* BaRh2Sn2 (P4/nmm): r2SCAN formation energy -0.64 eV/atom
* TlMoCl6 (R-3m): r2SCAN+U+rVV10 formation energy -0.98 eV/atom
* PdRuCl6 (C2/m): r2SCAN+rVV10 formation energy -0.74 eV/atom
* Nb6CuGa (Pm-3): r2SCAN formation energy -0.07 eV/atom
* ScRhPtAl (F-43m): r2SCAN formation energy -1.15 eV/atom
* Ni2SbAs3 (Pm): r2SCAN formation energy -0.23 eV/atom
* BaSc2Ge3O10 (P2_1/m): r2SCAN formation energy -2.70 eV/atom
* Rb2BaV3F12 (C2/m): r2SCAN+U formation energy -3.34 eV/atom
* Ir5CuZn6 (Cmmm): r2SCAN formation energy -0.20 eV/atom
* Cs2USBr5 (I4mm): r2SCAN+U formation energy -1.74 eV/atom
* Cs3PaPu2Te6 (C2/m): r2SCAN+rVV10 formation energy -1.39 eV/atom
* HfFeAl (P-62m): r2SCAN formation energy -0.28 eV/atom
* NaLiCu2I4 (I-42m): r2SCAN+rVV10 formation energy -0.73 eV/atom
* HfZr3C2S2 (P3m1): r2SCAN formation energy -1.54 eV/atom
* BiPt3O6 (Cmmm): r2SCAN formation energy -0.71 eV/atom
* Y3Mn2Ru4 (P-1): r2SCAN formation energy -0.30 eV/atom